Calculated properties

We ran r2SCAN meta-GGA on rhombohedral RbGdO₂ (R3̄m, #166) and found that its shear elastic modulus is 48 GPa and its modulus of elasticity in tension is 120 GPa.
We ran r2SCAN+rVV10 on monoclinic Na₅Bi₆Te₁₂ (P2/m, #10) and found that its shear elastic modulus is 16 GPa and its modulus of elasticity in tension is 42 GPa.
We ran r2SCAN+rVV10 on orthorhombic Cs₂LiAlAs₂ (Pmmn, #59) and found that its shear elastic modulus is 18 GPa and its modulus of elasticity in tension is 44 GPa.
When YAlH6 (R-3m) is calculated with r2SCAN meta-GGA, the shear elastic modulus is 56 GPa and the modulus of elasticity in tension is 135 GPa.
When trigonal dipotassium tetratungstate (P3̄, #147) is calculated with r2SCAN+rVV10, the shear elastic modulus is 56 GPa and the modulus of elasticity in tension is 141 GPa.
When rhombohedral LiNi₁₂IrO₁₄ (R3̄, #148) is calculated with r2SCAN+U, the shear elastic modulus is 99 GPa and the modulus of elasticity in tension is 255 GPa.
When orthorhombic Sc₃WRe₅ (Imma, #74) is calculated with r2SCAN meta-GGA, the shear elastic modulus is 84 GPa and the modulus of elasticity in tension is 225 GPa.
We ran r2SCAN meta-GGA on monoclinic Cd₃O₂S (Cc, #9) and found that its shear elastic modulus is 16 GPa and its modulus of elasticity in tension is 45 GPa.
When TlIn2Ga2O6(AsO4) (R-3) is calculated with r2SCAN+rVV10, the shear elastic modulus is 60 GPa and the modulus of elasticity in tension is 160 GPa.
We ran r2SCAN+rVV10 on trigonal Be₂PoTe (P3m1, #156) and found that its shear elastic modulus is 38 GPa and its modulus of elasticity in tension is 94 GPa.
When monoclinic barium metagermanate (P2₁, #4) is calculated with r2SCAN meta-GGA, the shear elastic modulus is 26 GPa and the modulus of elasticity in tension is 67 GPa.
We ran r2SCAN meta-GGA on ZrNTe (P4/nmm) and found that its shear elastic modulus is 16 GPa and its modulus of elasticity in tension is 42 GPa.
We ran r2SCAN+rVV10 on tetragonal NaAl₅Ge (P4/nmm, #129) and found that its shear elastic modulus is 36 GPa and its modulus of elasticity in tension is 91 GPa.
When orthorhombic Tl₃NbS₄ (Fdd2, #43) is calculated with r2SCAN+rVV10, the shear elastic modulus is 7 GPa and the modulus of elasticity in tension is 19 GPa.
When tetragonal Na₂CdOsN₄ (I4̄2m, #121) is calculated with r2SCAN meta-GGA, the shear elastic modulus is 26 GPa and the modulus of elasticity in tension is 69 GPa.
When tetragonal NaCa₁₂Sn₄SbTe₁₈ (P4mm, #99) is calculated with r2SCAN meta-GGA, the shear elastic modulus is 24 GPa and the modulus of elasticity in tension is 60 GPa.
We ran r2SCAN meta-GGA on orthorhombic MoCoSi (Pnma, #62) and found that its shear elastic modulus is 120 GPa and its modulus of elasticity in tension is 310 GPa.
When rhombohedral Li₂SiB₃ (R3̄m, #166) is calculated with r2SCAN meta-GGA, the shear elastic modulus is 43 GPa and the modulus of elasticity in tension is 106 GPa.
We ran r2SCAN meta-GGA on rhombohedral CaSmHf₃N₅ (R3m, #160) and found that its shear elastic modulus is 144 GPa and its modulus of elasticity in tension is 350 GPa.
We ran r2SCAN+U on β-manganese(IV) oxide (P4₂/mnm, #136) and found that its shear elastic modulus is 119 GPa and its modulus of elasticity in tension is 308 GPa.
We ran r2SCAN meta-GGA on Cu2TiAl (Fm-3m) and found that its shear elastic modulus is 67 GPa and its modulus of elasticity in tension is 175 GPa.
We ran r2SCAN+U on KNiH9C2O10 (P-1) and found that its shear elastic modulus is 19 GPa and its modulus of elasticity in tension is 49 GPa.
When Sc2O2Te (I4/mmm) is calculated with r2SCAN meta-GGA, the shear elastic modulus is 45 GPa and the modulus of elasticity in tension is 118 GPa.
We ran r2SCAN+rVV10 on triclinic Lu₆Mg₃O₂N₂Se₆F₂ (P1̄, #2) and found that its shear elastic modulus is 57 GPa and its modulus of elasticity in tension is 143 GPa.